{"compound": "zinc-blende GaAs", "space_group": "F-43m", "system": "Se on As's site next to a vacancy of Ga, charge 0, spin 1, about Cs symmetry, nucleus: As with 3 Ga at 2.44 to 2.46 Å, with the most spin, mean of 2 alike", "method": "DD-PBE0 on HSE06 geometries", "remark": "the ground state is unsure", "⁷⁵As nuclear quadrupole coupling constant [MHz]": 52.4, "spin density integrated over the atom's Voronoi cell [electrons]": 0.385}